{"compound": "Sn2WZrSe6S2", "space_group": "C2/m, No. 12", "method": "PBEsol", "remark": "doubtful: the cell and its end members may not have kept one structure", "energy of mixing from ZrWSn2S8 and ZrWSn2Se8 in the C2/m structure [meV/atom]": 4.524}
{"compound": "Sn2WZrSe3S5", "space_group": "P1, No. 1", "method": "PBEsol", "remark": "doubtful: the cell and its end members may not have kept one structure", "energy of mixing from ZrWSn2S8 and ZrWSn2Se8 in the C2/m structure [meV/atom]": -10.39}